Within r2SCAN, NaYF4 [P4/mmm] is found to have a calculated electronic band gap of 7.78 eV.
Within HSE06, SiP2Se6 [R3] is found to have a calculated electronic band gap of 1.78 eV.
MnCoRh6 [P4/mmm] was studied in r2SCAN, where its calculated electronic band gap equals 0.00 eV.
C9H17B9FeO2 [P-1] was studied in HSE06, where its calculated electronic band gap equals 3.89 eV.
Within HSE06, NaRhF5 [C2/c] is found to have a calculated electronic band gap of 2.53 eV.
CsScUS5 [Cmcm] was studied in HSE06, where its calculated electronic band gap equals 2.38 eV.
Cu4Au5Ga [P4/mmm] was studied in r2SCAN, where its calculated electronic band gap equals 0.00 eV.
La4Co3MnO12 [P-1] was studied in HSE06 (remark: In HSE06's run a moment on Co fell from 1.60 to 0.13 μB. In many like cases that we examined, a state that kept its moment lay lower in HSE06, so this gap may be a higher state's, and far off), where its calculated electronic band gap equals 1.14 eV.